DFT results

Within N12, neutral antisite Ga on the P sublattice (site 4 of 7) in rhombohedral indium gallium aluminum phosphide InGa4Al2P7 (space group R3m, rhombohedral) (42-atom supercell) (remark: doubtful: the moment doesn't fit the electron count, so bands are partly filled on this k-mesh) is found to have a net spin magnetization integrated over the cell of 1.745 Bohr magnetons and a largest single-site spin moment (m_max) of 0.271 Bohr magnetons.
Within DFT-PBEsol, a neutral vacant O site (site 2 of 4) in monoclinic gadolinium bismuth oxide GdBiO3 (space group Cm, monoclinic) (30-atom supercell) is found to have a net spin magnetization integrated over the cell of 42 Bohr magnetons and a largest single-site spin moment (m_max) of 6.840 Bohr magnetons.
Within r2SCAN+D3(BJ)-ATM, Si-site Mo in tetragonal Ba3SiO5 (space group I4/mcm, tetragonal) (1/4 substitution) is found to have a net spin magnetization integrated over the cell of 2 Bohr magnetons.
Within LAK, a neutral vacant Li site (site 2 of 2) in monoclinic lithium titanium oxide Li2TiO3 (space group C2/c, monoclinic) (36-atom supercell) is found to have a net spin magnetization integrated over the cell of 0.926 Bohr magnetons and a largest single-site spin moment (m_max) of 0.077 Bohr magnetons.
Within PBEsol+D3, Sr substituting for Na (site 1 of 2) in KNa2SbCl6 (space group R3) (1 in 8) is found to have a net spin magnetization integrated over the cell of 1 Bohr magnetons and a largest single-site spin moment (m_max) of 0.198 Bohr magnetons.
Within TASK, a neutral K vacancy (next to 2 F and 4 H) in K4H3F (space group Pm-3m) (32-atom cell) is found to have a net spin magnetization integrated over the cell of 0.999 Bohr magnetons and a largest single-site spin moment (m_max) of 0.059 Bohr magnetons.
Mg substituting for Ge in half-Heusler TiPtGe (space group F-43m) (1 in 8) was studied in SCAN+rVV10, where its net spin magnetization integrated over the cell equals 2 Bohr magnetons and its largest single-site spin moment (m_max) equals 0.584 Bohr magnetons.
Within rVV10, Pb-site Y in alpha-PbO (1/16 substitution) (remark: doubtful: the moment doesn't fit the electron count, so bands are partly filled on this k-mesh) is found to have a net spin magnetization integrated over the cell of 0.852 Bohr magnetons and a largest single-site spin moment (m_max) of 0.050 Bohr magnetons.
Within DFT-PBEsol, a neutral vacant Bi site (4-fold site) in tetragonal intermetallic CsMg4Bi3 (space group P4/mmm, tetragonal) (32-atom supercell) is found to have a net spin magnetization integrated over the cell of 1 Bohr magnetons and a largest single-site spin moment (m_max) of 0.075 Bohr magnetons.
Within PBEsol+SOC, Nb substituting for Cr in MgCoCrS4 (space group Imma) (1 in 4) (remark: doubtful: the moment doesn't fit the electron count, so bands are partly filled on this k-mesh) is found to have a net spin magnetization integrated over the cell of 10.69 Bohr magnetons, a largest single-site spin moment (m_max) of 2.850 Bohr magnetons and a magnitude of the largest atomic orbital magnetic moment of 0.029 Bohr magnetons.
Within PBEsol+U, O-site N (2-fold site) in orthorhombic MnSeO4 (space group Pnma, orthorhombic) (6.25% N-doped) (remark: not the ground state) is found to have a net spin magnetization integrated over the cell of 19 Bohr magnetons and a largest single-site spin moment (m_max) of 4.631 Bohr magnetons.
Sn-site Cd in orthorhombic calcium tin oxide Ca2SnO4 (space group Pbam, orthorhombic) (1/4 substitution) was studied in MS-B86bl, where its net spin magnetization integrated over the cell equals 1.999 Bohr magnetons and its largest single-site spin moment (m_max) equals 0.260 Bohr magnetons.